DFT results

Formula, Space group, Theory, Bulk modulus [GPa]
AlSc2, P63/mmc, r2SCAN, 74
La4AsPS2, P2/m, r2SCAN+rVV10, 80
Zn6Au2Rh, C2/m, r2SCAN, 136
ThMn12-type Fe12Zr, -, r2SCAN, 159